* ZrPd2In, (110) film, about 7 Å thick, with Pb for the outermost In: r2SCAN (remark: doubtful) density of electronic states g(E) within roughly 0.2 eV on either side of the Fermi level 0.567 states/eV per atom
* KS (space group P-62m), N substituting for S (site 1 of 2), 1 in 18: LDA (remark: doubtful: it includes the strain energy of another functional's geometry) ΔE_sub 3.2 eV